Calculated properties

Crystal	Space group	Case	Functional	Remark	Result
aluminum niobate (AlNbO$_4$)	P2$_1$2$_1$2, No. 18	-	r2SCAN	-	atomic volume 10 A^3/atom
Ba$_3$Cr$_2$S$_6$	R$\bar{3}$c, No. 167	Sb$_\text{S}$ defect, 1 in every 24 substituted	r2SCAN	not the ground state	lattice constant a 11.96 angstrom; c 12.97 angstrom; average bond length at the dopant site (2 nearest neighbors) 2.658 angstrom; lattice volume change on a per-atom basis 1.525 %
SrMg$_2$As$_2$	P$\bar{3}$m1, No. 164	(10$\bar{1}$1) surface plane, thickness t = 6.8 Å	HSE06	-	mean NN distance 2.725 angstrom; film thickness measured between the outermost atomic centers 4.752 angstrom; closest atom–atom distance 2.589 angstrom
RhAl$_3$	P6$_3$/mmc, No. 194	Si$_\text{Al}$ defect (3-fold site), 1 in every 24 substituted	PBEsol	-	electronic DOS in a window of about ±0.4 eV centered on the Fermi energy 0.261 states/eV per atom
MnCoNiSe$_3$	P2$_1$/m, No. 11	-	rVV10	doubtful	atomic volume 19 A^3/atom
EuCd$_2$Sb$_2$	P$\bar{3}$m1, No. 164	(0001) surface plane, thickness t = 14.9 Å	PBEsol+SOC	-	net spin moment 1.4 μB/atom
ZrIr$_2$Zn	Fm$\bar{3}$m, No. 225	-	r2SCAN	-	E$_f$ -0.7 eV atom⁻¹
NaCuF3	Pnma	-	HSE12s	-	computed bandgap energy 6.2 eV
AsSeCl	P2$_1$/m, No. 11	-	HSE06+D3	-	atomic volume 25 A^3/atom
SrPdCuGe2	I-4m2	(100) surface, 6.5 Å film	r2SCAN+SOC	-	WF 3.7 eV
Mg$_4$RhGa	I4/mcm, No. 140	neutral V$_\text{Ga}$ defect, 24-atom host supercell	r2SCAN	-	mean outward NN displacement Δr around the defect -0.043 angstrom; maximum host-atom displacement 0.238 angstrom
SrHfV$_2$O$_8$	C2/m, No. 12	N$_\text{O}$ defect (site 2 of 3), 1 in every 32 substituted	PBEsol	-	net μ$_{spin}$ per cell 1 μ_B; largest local spin magnetic moment μ$_{spin}$ 0.520 μ_B
SrCaPb$_2$Te$_4$	P2/m, No. 10	Bi$_\text{Pb}$ defect (site 1 of 2), 1 in every 8 substituted	HSE06	-	lattice constant a 8.086 angstrom; lattice constant b 4.611 angstrom; c 8.046 angstrom; average bond length at the dopant site (6 nearest neighbors) 3.310 angstrom; lattice volume change on a per-atom basis 0.367 %
Ag$_3$Cu$_4$	R$\bar{3}$m, No. 166	Mg$_\text{Ag}$ defect (next to 12 Ag), x_Mg = 8.33%	r2SCAN	-	lattice constant a 2.744 angstrom; c 45.51 angstrom; average bond length at the dopant site (12 nearest neighbors) 2.843 angstrom; lattice volume change on a per-atom basis -0.033 %
Mg$_2$PtPd$_3$	Cmmm, No. 65	(010) surface plane, thickness t = 6.1 Å	r2SCAN+SOC	-	surface energy σ 1.5 J/m^2
NaBeP	P4/nmm, No. 129	(100) surface plane, thickness t = 9.4 Å	vdW-DF3-opt1	-	surface energy σ 0.7 J/m^2
Hf$_2$Ta$_3$VC$_6$	P3m1, No. 156	neutral Vac$_\text{Ta}$ defect (site 2 of 3), 48-atom simulation cell, with respect to the elemental phases	r2SCAN	-	defect formation energy 5.3 eV
Nb$_3$B$_4$	C2/m, No. 12	Na$_\text{Nb}$ defect (12-fold site), 1 in every 15 substituted	r2SCAN	-	substitution energy 3.0 eV
Fr$_2$AlSb$_2$	C2/c, No. 15	Pb$_\text{Al}$ defect, 1 in every 6 substituted	r2SCAN	-	lattice constant a 10.95 angstrom; lattice constant b 15.88 angstrom; c 7.269 angstrom; average bond length at the dopant site (4 nearest neighbors) 2.917 angstrom; lattice volume change on a per-atom basis 1.852 %
CaPd$_3$Au$_2$	P6/mmm, No. 191	Pt$_\text{Pd}$ defect, x_Pt = 5.56%	r2SCAN	-	electronic DOS in a window of about ±0.4 eV centered on the Fermi energy 0.515 states/eV per atom
Ti$_3$Se$_4$	P6$_3$/m, No. 176	I$_\text{Se}$ defect (4-fold site), 1 in every 16 substituted	r2SCAN	-	lattice constant a 9.893 angstrom; c 3.603 angstrom; average bond length at the dopant site (4 nearest neighbors) 2.839 angstrom; lattice volume change on a per-atom basis 1.366 %
magnesium cyanamide (MgCN$_2$)	-	(11$\bar{2}$0) thin film, ca. 8 Å thick, outermost magnesium exchanged for zinc	HSE06	-	ionization energy 6.4 eV
YWO$_4$	C2/c, No. 15	Hf$_\text{Y}$ defect, 1 in every 4 substituted	PBEsol	-	electronic DOS in a window of about ±0.4 eV centered on the Fermi energy 0.483 states/eV per atom
Hf3Si2	P4/mbm	Mo substituting for Si, 1 in 12	PET-OMat-S (machine-learned potential)	-	substitution energy 3.1 eV